optB88-vdW on rev-vdW-DF2 geometries gives an ordered monolayer of the phosphonic acid C12H27O3P (R-PO(OH)2 → RPO3* + H2, R = dodecyl) on Cu(111) (clean surface) (Γ = 5.21 molecules nm⁻², 2/cell) (remark: not checked against measurements; includes a rearrangement of the surface; without spin, though the layer may be magnetic) an energy of reaction per attached molecule starting from the unfunctionalised substrate and the gas (negative if downhill) of -1.80 eV.
optB88-vdW on rev-vdW-DF2 geometries predicts that an ordered monolayer of the aminosilane C16H37NSi (O-H* + R-SiMe2(NMe2) → O-SiMe2R* + HNMe2, R = dodecyl) on α-SiO₂(0001) (quartz) bearing 9.7 geminal Si-OH groups per nm² (Γ = 2.44 molecules nm⁻², 2/cell) (remark: not checked against measurements) has an energy of reaction per attached molecule starting from the unfunctionalised substrate and the gas (negative if downhill) of -1.78 eV.
BEEF-vdW on rev-vdW-DF2 geometries gives an ordered monolayer of the amine C10H6F17N (R-NH2 → RNH2*, R = 1H,1H,2H,2H-perfluorodecyl) on clean (0001) facet of α-phase Al₂O₃ (Γ = 2.56 molecules nm⁻², 1/cell) (remark: not checked against measurements) an energy of reaction per attached molecule starting from the unfunctionalised substrate and the gas (negative if downhill) of -2.15 eV.
optB88-vdW on rev-vdW-DF2 geometries predicts that an ordered monolayer of the carboxylic acid C7H6O2 (R-COOH → RCOO* + ½ H2, R = phenyl) on W(110) (clean surface) (Γ = 4.04 molecules nm⁻², 2/cell) (remark: not checked against measurements) has an energy of reaction per attached molecule starting from the unfunctionalised substrate and the gas (negative if downhill) of -2.68 eV.
BEEF-vdW on rev-vdW-DF2 geometries gives an ordered monolayer of the sulfonic acid C8H18O3S (R-SO3H → RSO3* + ½ H2, R = octyl) on Ru(0001) (clean surface) (Γ = 4.54 molecules nm⁻², 2/cell) (remark: not checked against measurements) an energy of reaction per attached molecule starting from the unfunctionalised substrate and the gas (negative if downhill) of -1.78 eV and a bare-surface work function Φ_0 of 5.23 eV.
BEEF-vdW on rev-vdW-DF2 geometries predicts that an ordered monolayer of the carboxylic acid C9H18O2 (R-COOH → RCOO* + H*, R = octyl, H* on a surface anion) on pristine (001) facet of monoclinic-phase HfO₂ (Γ = 2.53 molecules nm⁻², 2/cell) (remark: not checked against measurements; includes a rearrangement of the surface) has an energy of reaction per attached molecule starting from the unfunctionalised substrate and the gas (negative if downhill) of -2.54 eV.
r2SCAN+rVV10 on rev-vdW-DF2 geometries predicts that an ordered monolayer of the thiol C12H23F3S (R-SH → RS* + H*, R = 12,12,12-trifluorododecyl, H* on a surface anion) on clean Cu₂O(111) (Γ = 2.15 molecules nm⁻², 2/cell) (remark: not checked against measurements; a non-stoichiometric surface may be more stable; includes a rearrangement of the surface) has an energy of reaction per attached molecule starting from the unfunctionalised substrate and the gas (negative if downhill) of -3.22 eV.